We ran SG4 on P on the C site (P_{C}) (site 2 of 2) in tetragonal tungsten carbide (W₄C₃) [I4/mmm] (substitution level 1/15) (remark: doubtful: it includes the strain energy of another functional's geometry) and found that its ΔE_sub is 1.71 eV.

When neutral Ca on the Sr site (Ca_{Sr}) (site 1 of 2) in tetragonal Sr₃Ca₄Zn intermetallic [P4/mmm] (relative to the pure elements, supercell of 32 atoms) is calculated with PET-MAD-S 1.6 (machine-learned potential), the E_form is -0.02 eV.

When an atomically thin sheet of monoclinic palladium tin selenide (PdSnSe₃) [P2₁/m] (1-layer) is calculated with HSE06+D3(BJ) (remark: doubtful: the k-mesh, or the interpolation on it, may be too coarse), the density of electronic states g(E) within roughly 0.2 eV on either side of the Fermi level is 0.259 states/eV per atom.

When tetragonal Sc₄ZrCu intermetallic [P4/mmm] is calculated with r2SCAN+rVV10, the density of electronic states g(E) within roughly 0.4 eV on either side of the Fermi level is 1.219 states/eV per atom.

When a neutral Zr-site vacancy (V_{Zr}) in tetragonal ZrCr₂Al₄ intermetallic [I4/mmm] (supercell size: 28 atoms) is calculated with r²SCAN (remark: doubtful: the cells may differ in a second way, such as a distortion that only some of them made, so their differences needn't come from the stated change), the density of electronic states g(E) within roughly 0.4 eV on either side of the Fermi level is 0.658 states/eV per atom.

We ran r²SCAN on the (110) facet of cubic FeRhCoGa intermetallic [F-43m] (t_film = 6.2 Å) and found that its net spin moment is 1.30 Bohr magnetons per atom.

Experimentally, Mo3Se4 (R-3) has a band gap of 0 eV (Chevrel phase, a metal, no gap). When Chevrel-phase Mo₃Se₄ is calculated with CAM-B3LYP (remark: doubtful), the calculated max. energy gap near EF is 2.373 eV.

When a neutral Sn-site vacancy (V_{Sn}) in monoclinic cesium tin antimonide (CsSnSb) [C2/m] (supercell size: 36 atoms) is calculated with LDA, the density of electronic states g(E) within roughly 0.4 eV on either side of the Fermi level is 0.318 states/eV per atom.

When orthorhombic ordered W₀.₂₅Mo₀.₇₅C [Pmn2₁] is calculated with r²SCAN, the a-axis lattice constant is 2.911 Å, the unit cell dimension b is 11.29 Å, the unit cell dimension c is 5.043 Å, the D_calc is 10.41 g/cm³, the average nearest-neighbor distance is 2.192 Å and the closest atom–atom distance is 2.189 Å.

When neutral interstitial H (Hᵢ) in tetragonal YAlSn₂ intermetallic [P4/mmm] (supercell size: 32 atoms) is calculated with r²SCAN, the greatest distance moved by any host atom is 0.347 Å.

When the (110) facet of cubic HfIrCoAl intermetallic [F-43m] (t_film = 4.3 Å) is calculated with HSE06 (remark: doubtful: it includes the strain energy of another functional's geometry), the surface energy γ is 2.23 J/m2.

We ran HSE06 on an atomically thin sheet of S₃Se₃TiZr₂ and found that its electron affinity (EA) is 5.22 eV.